Simulation summary

| crystal | symmetry | system | theory | remark | result |
|---|---|---|---|---|---|
| amorphous In-Ga-Zn oxide (In:Ga:Zn = 2:3:1) | - | O atom (bonded to 1 In and 2 Ga; 2.20 Å from the defect) at an O vacancy holding one H (charge +1; as H on metal; the missing O was bonded to 1 In, 2 Ga and 1 Zn; nearest metals Ga at 2.0 Å, Ga at 2.2 Å, Zn at 2.2 Å, In at 2.6 Å and Ga at 2.9 Å) | HSE06 on r²SCAN geometries | such values missed their lab check; a learned potential made the glass; includes a lasting rearrangement of the glass | quadrupole coupling C_Q of ¹⁷O 6.35 MHz |
| *SiH2I → *SiHI + *H on Mo5Si3(110) (Si-terminated) | - | - | harmonic transition-state theory on optB88-vdW//rev-vdW-DF2 | the same calculation in rev-vdW-DF2 missed its lab check on barriers | log10 of the forward rate constant in s⁻¹ (200 °C) 6.0; log10 of the forward rate constant in s⁻¹ (300 °C) 7.3; log10 of the forward rate constant in s⁻¹ (400 °C) 8.2; log10 of the backward rate constant in s⁻¹ (300 °C, per site at unit coverages) 6.0 |
| amorphous Si3N4 with 4.3 NH2 and 4.3 NH per nm² | - | reaction N-H* + Ru(EtCp)(dmpd) → N-Ru(dmpd)* + EtCpH (Ru(EtCp)(dmpd) = (2,4-dimethylpentadienyl)(ethylcyclopentadienyl)ruthenium) at a full inhibitor layer of acetylacetone (enol) (bound by Hacac + NH2* → C5H7O2* + NH3; 3.4 per nm²), less one molecule per cell,, 1.16 nm² cell | r²SCAN+rVV10 | not checked against measurements; a spectator ligand has slipped on or left its metal; its edge-sharing tetrahedra may be unusually reactive; one patch of a glass that a learned potential made; the slab has a lower form | transition-state energy (relative to the separated reactants) 2.64 eV; shift of the transition-state energy by the inhibitor (inhibited less uninhibited surface, each at its best site) 1.54 eV; reaction energy (from the separated reactants to the adsorbed products) 1.93 eV |
| Ge–Ge bond cleavage in the SiGe cluster model GeH(SiH3)2-GeH3 by F⁻ in aqueous solution | - | 3 more waters included explicitly, 1 mol dm⁻³ etchant, proceeds directly with no adduct | PBE0-D3(BJ)/SMD//B3LYP-D4 | this method missed its lab check | Gibbs energy of the reactant complex relative to the separated reactants (25 °C) 35.4 kJ/mol; Gibbs energy of the first transition state relative to the separated reactants (Ge-F forms, Ge-O forms and Ge-Ge breaks, 25 °C) 158.8 kJ/mol; Gibbs energy of the intermediate relative to the separated reactants (with the bond broken and a new group on the center, 25 °C) 154.4 kJ/mol; Gibbs energy of the second transition state relative to the separated reactants (H transfer, 25 °C) 169.7 kJ/mol; Gibbs energy of the product complex relative to the separated reactants (25 °C) 92.9 kJ/mol |
| reaction CH* → C* + H* on Mo/Si-terminated tetragonal MoSi2(110) | - | - | r²SCAN+rVV10//rev-vdW-DF2 | the same calculation in rev-vdW-DF2 missed its lab check | activation barrier from the adsorbed reactant 1.81 eV |
| Cl atom loss from gaseous YCl3 to form YCl2 | - | - | PBE0-D3(BJ)//ωB97X-D3(BJ) | not checked against measurements | bond dissociation energy at 0 K 5.24 eV |
| SiMe3(NMe2) adsorbed on bare cubic TaN(100), distorted | - | coverage 0.65 per nm², reacted: split into SiC3H9 (on N) and C2H6N (on Ta), 1 Si-N bond opened | rev-vdW-DF2 | the same calculation in r2SCAN+rVV10 missed its lab check; the thin slab distorts; the surface is metastable, as it has a lower form; other products may be lower | reactive adsorption energy from the gas (negative if exothermic) -1.17 eV |
| monoclinic HfO2 | P21/c | Cr on Hf's site, net spin 2 μB at charge +2 and 1 μB at charge +1 | DFT-r2SCAN | the same atoms are lower as another defect; the spin is unsure; one charge would lose its carrier to a band; such energies were too low in their lab check | vertical emission energy if radiative (electron capture at charge +2) 3.93 eV |
| reaction Ru(acac)* → Ru* + acac* on Ru/Si-terminated CsCl-type RuSi(110) | - | acac: acetylacetonate | harmonic transition-state theory on rev-vdW-DF2 | this method missed its lab check on barriers | log10 of the forward rate constant in s⁻¹ (200 °C) 1.4; log10 of the forward rate constant in s⁻¹ (300 °C) 3.4; log10 of the forward rate constant in s⁻¹ (400 °C) 4.8; log10 of the backward rate constant in s⁻¹ (300 °C, per site at unit coverages) 10.6 |
| bare Cu(111) | - | reaction Ru(dmbd)(CO)3 → Ru(dmbd)(CO)2* + CO* (Ru(dmbd)(CO)3 = tricarbonyl(2,3-dimethylbutadiene)ruthenium) at a full inhibitor layer of acetic acid (bound by AcOH → C2H3O2* + ½ H2; 6.7 per nm²), less one molecule per cell,, 1.48 nm² cell | rev-vdW-DF2//r²SCAN+rVV10 | not checked against measurements; a product has no bond to the surface, and might desorb; a surface atom is drawn up, over an unknown barrier | reaction energy (from the separated reactants to the adsorbed products) 0.78 eV |
| F-terminated β-Ga2O3(010) (11.6 F/nm²) | - | ligand transfer F* + AlCl(CH3)2 → Cl* + AlF(CH3)2, which hands Cl to a top Ga atom (originally bonded to 3 F and 2 O; already with 1 Cl in place of as many F), A = 1.37 nm² per surface cell | RPBE//r²SCAN+rVV10 | r2SCAN+rVV10 missed its lab check on barriers; a higher saddle may lie on the way; other bonds change too; the surface is metastable, as it has a lower form | reverse barrier (from the adsorbed products) 0.65 eV |
| a-Si:H supercell of composition H12Si108 (hydrogen atomic fraction 10%) | - | reaction Si-Si + NH3 → Si-NH2 + H-Si of one molecule with one Si-Si bond, cleaving one typical 2.36 Å bond, attacked Si 4-fold and leaving Si 4-fold coordinated by Si, angles to the bond at the leaving atom 88°, 102° and 111° | r²SCAN on r²SCAN+rVV10 geometries | barely checked against measurements; a learned potential made the glass; other bonds change too; some cells of the glass have a lower form; probably about 0.2 eV too low, to judge by coupled cluster on molecules; a higher saddle may lie on the way | transition-state energy (relative to the free gas and the empty glass) 3.58 eV |